{"compound": "Ca₆Al₂O", "space_group": "Fm3̄m, No. 225", "method": "HISS", "density of states within about 0.2 eV of the Fermi energy [states/eV per atom]": 0.854, "c11 [GPa]": 12.34, "c12 [GPa]": 50.16, "c44 [GPa]": 38.79}
{"compound": "alpha-tantalum hemicarbide", "space_group": "P3̄m1, No. 164", "system": "+3% biaxial strain in the (11-20) plane", "method": "TASK", "density of states within about 0.2 eV of the Fermi energy [states/eV per atom]": 0.199}